DFT results

According to optB88-vdW//rev-vdW-DF2, the H-transfer step from adsorbed Mo(OH)F4 to the Mo(110) surface, Mo(OH)F4* → MoOF4* + H* (remark: the same calculation in rev-vdW-DF2 missed its lab check) has an activation barrier from the adsorbed reactant of 0.98 eV.